Computed values

With GGA-PBEsol, we obtain for ordered Si₀.₅Ge₀.₅ (R3m) (-0.5% equibiaxial strain in (112̄0)) a strain normal to the (11-20) plane of 0.249 %.
Calculations on tin disulfide (Fd3̄m) with DFT-LDA yield an energy relative to the P63mc structure of 9.41 meV/atom.